amorphous HfO2 surface with an OH density of 6.7 nm⁻², reaction O-H* + Hf(MeCp)2Me(OMe) → O-Hf(MeCp)2(OMe)* + CH4 (Hf(MeCp)2Me(OMe) = methoxo(methyl)bis(methylcyclopentadienyl)hafnium) at a full inhibitor layer of butylphosphonic acid (bound by BuPO3H2 + OH* → PC4H10O3* + H2O; 3.3 per nm²), supercell area of 1.19 nm²; r2SCAN+rVV10 (remark: not checked against measurements; a spectator ligand has slipped on or left its metal; one patch of a glass that a learned potential made); reaction energy to the adsorbed products, relative to the separated reactants 0.25 eV
GeO2-covered Ge(110), model's 20 Ge atoms bonded to three Ge and one O in the Ge in a stack; PBEsol on HSE06 geometries (remark: atoms' shifts narrowly missed their lab check; one small model of the interface); mean initial-state ΔBE(Ge 2p) relative to the Ge interior average 0.04 eV; minimum Ge 2p binding-energy shift in the initial-state approximation, referenced to the mean line inside the germanium -0.13 eV; maximum initial-state Ge 2p CLS with respect to the Ge-interior average 0.22 eV
a-In-Zn-O (cation ratio In:Zn = 1:5), Zn atom (neighbours O at 1.91, 2.00 and 2.03 Å; nearest metal Zn at 2.79 Å; 2.1 Å from the defect) at an O vacancy (charge +1; the missing O was bonded to 4 Zn; nearest metals Zn at 1.8 Å, Zn at 2.1 Å, Zn at 2.3 Å, Zn at 2.6 Å and Zn at 3.6 Å); r2SCAN meta-GGA (remark: not checked against measurements; a learned potential made the glass; it may ionize in a larger cell; the isotropic part lacks core polarization; this form is never the stable one in HSE06); ⁶⁷Zn isotropic hf coupling 23.4 MHz; smallest-magnitude principal value of the ⁶⁷Zn hyperfine tensor 16.9 MHz; ⁶⁷Zn hyperfine coupling A_yy (intermediate-magnitude principal value) 22.9 MHz; principal ⁶⁷Zn hyperfine coupling constant of largest magnitude 30.5 MHz
interstitial H in amorphous In2O3, mean over sites; DD-PBE0 (remark: a learned potential made the glass; not checked against measurements; some of its traps are shallow in r2SCAN, and may ionise in a larger cell); E(OH beside 2 trapped e⁻) − E(hydride) at charge -1 -0.67 eV
a-In–Ga–Zn–O with cation ratio In:Ga:Zn = 1:1:2, In atom (with a share of the trapped electrons; neighbours O at 2.05, 2.12, 2.22 and 2.36 Å; nearest metal In at 2.74 Å; 2.78 Å from the defect) at interstitial H (charge -1; as a hydroxyl; nearest metals Ga at 2.4 Å, In at 2.7 Å, In at 2.8 Å, Zn at 3.0 Å and In at 3.0 Å); HSE06 ΔSCF on r2SCAN geometries (remark: not checked against measurements; a learned potential made the glass; it may ionize in a larger cell; metals trap two of the electrons, and in HSE06 such forms are almost never as stable as charge +1; includes a lasting rearrangement of the glass; without the cell's charged background, about 0.2 eV higher per unit of positive charge); indium 3d core-level binding energy minus its mean value in the film without defects -0.51 eV
densified amorphous SiO2, one N2 molecule, at one cell's lowest site, centred 2.47 Å from the nearest atom of the undisturbed glass, closest contact N to O 2.67 Å; PBE0-D3(BJ) on r2SCAN+rVV10 geometries (remark: not checked against measurements; the glass is a bond-switching model); incorporation energy relative to the isolated gas species (negative if bound) 0.34 eV
HMe-amd adsorbed on Si-terminated MnP-type RhSi(011) (axes b < a < c), HMe-amd: N,N'-dimethylacetamidine; r2SCAN+rVV10//rev-vdW-DF2 (remark: the same calculation in rev-vdW-DF2 missed its lab check on binding energies); ΔG of adsorption at 200 °C and a pressure of 10 Pa, harmonic adsorbate model -0.92 eV; ΔG of adsorption at 300 °C and a pressure of 10 Pa, harmonic adsorbate model -0.64 eV; ΔG of adsorption at 400 °C and a pressure of 10 Pa, harmonic adsorbate model -0.37 eV
reaction CH2CHCHC* → CHCHCHC* + H* on Si-terminated ZrSi2(021) (axes c < a < b); harmonic transition-state theory on r2SCAN+rVV10//rev-vdW-DF2 (remark: the same calculation in rev-vdW-DF2 missed its lab check on barriers); log10 of the forward rate constant in s⁻¹ at 200 °C 1.0; log10 of the forward rate constant in s⁻¹ at 300 °C 3.1; log10 of the forward rate constant in s⁻¹ at 400 °C 4.5; log10(k_rev/s⁻¹) at 300 °C, per site at unit coverages 3.1
second reaction intermediate of Si–N bond cleavage by H2O, assisted by H3PO4, in the Si(NH2)(OH)2-NHSiH3 cluster model of silicon nitride in water, 3 further explicit waters, etchant at 1 mol/L, associative path; at this point: adduct; ωB97M-V/SMD//B3LYP-D4; WBI(Si–N_leaving) 0.69; intrinsic atomic orbital (IAO) charge on the Si center 1.81 e; IAO charge q(N) of the leaving atom -1.16 e
the reaction AlH* → Al* + H* on Al-terminated Al3Ta(110); RPBE//rev-vdW-DF2; activation energy (E_a) relative to the adsorbed reactant state 0.03 eV
HfO2:In (6.25 cat%) in the monoclinic P21/c phase with compensating V_O on 1.56% of sites, lattice-matched to the polar phase's (001) plane under -2% biaxial strain, own minimum-energy orientation, cation disorder from a single Hf30In2O63 SQS; r2SCAN+rVV10; average dynamical charge of In, Born (transverse) 3.50 e; average dynamical charge of Hf, Born (transverse) 5.12 e; average dynamical charge of O, Born (transverse) -2.55 e
clean AlN (10-10), reaction InCH3(g) → InCH3* (adsorption of a growth species), surface supercell of 1.23 nm²; HSE06-D3(BJ)//r2SCAN+rVV10 (remark: not checked against measurements); E_ads (negative for exothermic adsorption) -2.29 eV
PbTiO3(001) thin-film capacitor (polar tetragonal P4mm phase) with TiN(001) electrodes at zero bias (short circuit), 16 cation planes thick, ending in TiO2 below and PbO above, rock-salt TiN strained to fit the film, abrupt single-domain model, polarized toward the top interface, planes counted from the interface that the polarization points away from; r2SCAN+rVV10 (remark: not checked against measurements; the electrode is strained by up to 8.1%); out-of-plane polar cation–anion displacement in cation layer 7 0.34 angstrom; out-of-plane polar cation–anion displacement in cation layer 8 0.45 angstrom; out-of-plane polar cation–anion displacement in cation layer 9 0.33 angstrom; out-of-plane polar cation–anion displacement in cation layer 10 0.43 angstrom; out-of-plane polar cation–anion displacement in cation layer 11 0.31 angstrom; out-of-plane polar cation–anion displacement in cation layer 12 0.40 angstrom
free pair of neutral chromium and zirconium atoms, unrestricted formalism, lowest electronic state obtained; scalar-relativistic Hartree-Fock (remark: unlike r2SCAN's); N_α − N_β at R = 0.7 Å 2; N_α − N_β at R = 0.8 Å 2; N_α − N_β at R = 1.2 Å 2; N_α − N_β at R = 1.3 Å 2; N_α − N_β at R = 1.4 Å 2
clean Ru(0001), reaction Hf(NO3)4 → HfN4O12* (with its ring open) at a full inhibitor layer of acetic acid (bound by AcOH → C2H3O2* + ½ H2; 7.6 per nm²), surface cell area 1.57 nm², p = 10 Pa; transition-state theory on optB88-vdW//r2SCAN+rVV10 (remark: not checked against measurements; an inhibitor lifts off the surface, over an unknown barrier; includes a rearrangement of the surface; the adsorbed precursor is ionized, so this holds only at about one per cell; the inhibitors move aside, over an unknown barrier; with estimated vibrations); Arrhenius activation energy of the reaction from the adsorbed state at 250 °C 0.42 eV; log k (base 10, k in s⁻¹) for the surface reaction from the adsorbed state at 250 °C 7.9
aqueous conversion of [VO(C2HO4)(OH)(H2O)2]⁺ (distorted octahedral, singlet, ligand bound by 2 carboxyl O, protonated at carboxyl O) to [VO2(C2H2O4)(H2O)3]⁺ (octahedral, singlet, ligand bound by 1 carboxyl O, protonated at carboxyl O ×2), balanced by liquid water; ligand, in any protonation state: oxalate; PBE0-D3(BJ)/SMD//B3LYP-D4 with no outer waters (remark: not checked against measurements); standard free energy change ΔG° at 25 °C 6.0 kJ mol⁻¹